Simulation summary

According to BEEF-vdW, a sheet of Sb2CrS6 [C2/m] (1 layer) has an E_vac − EF of 5.7 eV. At the HSE06 hybrid DFT level, IrCo2(11-20) surface [P-6m2, No. 187] (d_slab = 6.5 Å) (remark: not the ground state) shows a calculated band gap of 0.0 eV.